First-principles data

With r2SCAN+U, we obtain for FeCrO₄F (space group C2/c) an iron 3d occupation number per atom of 5.5, an occupied Fe 3d band center relative to the valence band maximum of -5.65 eV, a chromium 3d occupation number per atom of 3.9, an occupied Cr 3d band center relative to the valence band maximum of -3.71 eV, an oxygen 2p occupation number per atom of 4.7 and an occupied O 2p band center relative to the valence band maximum of -2.29 eV.
Calculations on intermetallic SrRh₂GaSn (space group P4/nmm) with r2SCAN yield a rhodium 4d occupation number per atom of 8.6, a barycentre of the filled part of the Rh 4d band referenced to the Fermi energy of -2.44 eV, a gallium 4s occupation number per atom of 1.3, a barycentre of the filled part of the Ga 4s band referenced to the Fermi energy of -6.70 eV, a gallium 4p occupation number per atom of 2.0 and a barycentre of the filled part of the Ga 4p band referenced to the Fermi energy of -3.18 eV.
With r2SCAN+rVV10, we obtain for the copper manganese aluminum telluride Cu₂MnAlTe₄ (space group I4̄2m) a copper 3d occupation number per atom of 9.8, a barycentre of the filled part of the Cu 3d band referenced to the Fermi energy of -2.23 eV, a manganese 3d occupation number per atom of 5.4, a barycentre of the filled part of the Mn 3d band referenced to the Fermi energy of -3.24 eV, an aluminum 3p occupation number per atom of 1.8 and a tellurium 5s occupation number per atom of 1.7.
Calculations on intermetallic ZrAgInSn (space group Pmmm) with r2SCAN yield a zirconium 4d occupation number per atom of 3.4, a barycentre of the filled part of the Zr 4d band referenced to the Fermi energy of -2.18 eV, a silver 4d occupation number per atom of 9.8, a barycentre of the filled part of the Ag 4d band referenced to the Fermi energy of -5.34 eV, an indium 5s occupation number per atom of 1.2 and a barycentre of the filled part of the In 5s band referenced to the Fermi energy of -6.10 eV.
Calculations on the silver tin selenide Ag₅SnSe₆ (space group C2/m) with r2SCAN yield a silver 4d occupation number per atom of 9.7, a barycentre of the filled part of the Ag 4d band referenced to the Fermi energy of -4.02 eV, a tin 5s occupation number per atom of 1.3, a barycentre of the filled part of the Sn 5s band referenced to the Fermi energy of -7.75 eV, a tin 5p occupation number per atom of 2.0 and a selenium 4p occupation number per atom of 4.7.
Calculations on intermetallic La₂Zn₁₂Al₅ (space group R3̄m) with r2SCAN yield an aluminum 3p occupation number per atom of 2.9 and a barycentre of the filled part of the Al 3p band referenced to the Fermi energy of -4.39 eV.
With r2SCAN, we obtain for Sc₄SiTe₂Se (space group P2/m) a tellurium 5p occupation number per atom of 4.7, a barycentre of the filled part of the Te 5p band referenced to the Fermi energy of -3.97 eV, a selenium 4p occupation number per atom of 4.8 and a barycentre of the filled part of the Se 4p band referenced to the Fermi energy of -5.00 eV.
Calculations on intermetallic Pt₅InBi (space group P4/mmm) with r2SCAN yield a bismuth 6s occupation number per atom of 1.7, a barycentre of the filled part of the Bi 6s band referenced to the Fermi energy of -11.88 eV, a bismuth 6p occupation number per atom of 3.2 and a barycentre of the filled part of the Bi 6p band referenced to the Fermi energy of -4.24 eV.